Calculated properties

Sr2Si5N8 [#31] by r²SCAN (remark: signs depend on the cell's orientation) => d31 coefficient for second-harmonic generation -1.76 pm/V, d32 coefficient for second-harmonic generation -0.91 pm/V, d33 coefficient for second-harmonic generation 0.07 pm/V